Computed values

Compound & Space group & Theory & ρ$_{calc}$ [g/cm^3] & Formation energy with respect to competing phases [meV per atom] & Cohesive energy of the solid [eV per atom] & DOS at E$_{F}$ [per eV per atom] \\
\hline
Ag3ScO3 & P-1 & r2SCAN & 6.72 & 20 & 4.49 & 0.01 \\